First-principles data

crystal; space group; system; theory; remark; result
PbHg2F6; P321; (10-10) surface; DFT-r2SCAN; -; ionization potential (IP) 6.93 eV
PdPtZn2; I4/mmm, No. 139; -; BEEF-vdW; -; calculated E_gap 0.00 eV
PbYbSnTe3; P3m1, No. 156; -; r²SCAN+rVV10; with spin-orbit coupling; formation energy ΔEcp relative to the most competing phases 52 meV per atom
(10-10)-oriented rhombohedral GaF3 surface; -; -; DFT-r2SCAN; -; surface energy per unit area 0.88 J/m2
Ga3Br5; Pmmn, No. 59; -; r²SCAN+rVV10; -; formation energy from the elements -0.76 eV atom⁻¹
As2Se3; C2/m; (100) surface; r²SCAN+D4; -; surface energy per unit area 0.22 J/m2
TmCuO3; Pnma; -; r²SCAN+U; -; volume per atom 10.4 Å³ per atom
Ca3NbO5; P-1, No. 2; -; DFT-r2SCAN; -; "mass density 4.13 g cm⁻³; formation energy ΔEcp relative to the most competing phases 84 meV per atom; cohesive energy Ec 6.08 eV atom⁻¹"
WRh; Pmma; no spin; DFT-r2SCAN; -; "mass density 16.29 g cm⁻³; cohesive energy Ec 6.85 eV atom⁻¹; Fermi-level density of states 0.689 per eV per atom"
Mn2Co3; R-3m; (01-15) surface; DFT-r2SCAN; -; surface energy per unit area 2.34 J/m2
Mg2Zn2NiO5; R-3m, No. 166; -; r²SCAN+U; -; "mass density 5.59 g cm⁻³; formation energy ΔEcp relative to the most competing phases 53 meV per atom"
GeSeS; Cc, No. 9; -; r²SCAN+rVV10; -; volume per atom 25.2 Å³ per atom